| Crystal | Symmetry | Functional | Energy of mixing from Cu2Ga2SeTe3 and Cu2Al2SeTe3 in the Cm structure [meV/atom] |
|---|---|---|---|
| Cu2AlGaSeTe3 | Cm | r2SCAN | -1.577 |